HSEsol gives trigonal Sn2GeSeTe2(11-20) surface (P3m1) (4.3 Å thin film) an ionization energy of 5.20 eV.